First-principles data

Q: What does ωB97M-V/SMD//B3LYP-D4 give for the aqueous cleavage of the Si-Si bond of SiH(SiH3)2-SiH3 (a cluster model of silicon) by HF2⁻ (1 further explicit water, etchant at 1 mol/L, associative path) (remark: this method missed its lab check; in ωB97M-V/SMD it lies below a neighboring minimum, so is no barrier from that side; with so few waters the separated reactants lie too high, so the etchant seems too reactive)?
A: The free energy of the H-transfer transition state TS3 relative to the isolated reactants at 25 °C is 95.9 kJ/mol.

Task: estimate the ωB97M-V/SMD//B3LYP-D4 result for the aqueous cleavage of the Si-N bond of Si(NH2)F2-N(SiH3)2 (a cluster model of silicon nitride) by HO2⁻ (keeping its O-O bond) (3 further explicit waters, etchant at 1 mol/L, associative path) (remark: this method missed its lab check; the vibrations don't confirm a saddle).
Answer: Gibbs energy ΔG of transition state 3 (silicon–oxygen bond formation) at 25 °C with respect to the reactants at infinite separation 3.7 kJ/mol

Q: What does LC-ωPBE-D3(BJ)/SMD//B3LYP-D4 give for the breaking of the Y-O bond in a cluster model of Y2O3, YF2(H2O)-OY(OH)2(H2O), on reaction with H3PO4 in the aqueous phase (3 added explicit waters, c(etchant) = 1 mol/L, via initial addition of the new group to the metal) (remark: this method missed its lab check; in ωB97M-V/SMD it lies below a neighboring minimum, so is no barrier from that side; includes the metal's uptake of water; the metal may hold too few waters; forms with a further bridge, which can be much lower, were left out)?
A: The ΔG(TS3, Y–O cleavage) vs. separated reactants at 25 °C is -139.1 kJ/mol.

Q: What does LC-ωPBE-D3(BJ)/SMD//B3LYP-D4 give for the aqueous cleavage of the Si-N bond of Si(NHSiH3)F2-NHSiH3 (a cluster model of silicon nitride) by OH⁻ with N(CH3)4⁺ (3 further explicit waters, etchant at 1 mol/L, its parts already together, associative path) (remark: this method missed its lab check; in ωB97M-V/SMD it lies below a neighboring minimum, so is no barrier from that side)?
A: The G(TS3, Si-N breaking + H transfer) − G(separated reactants) at 25 °C is -8.9 kJ/mol.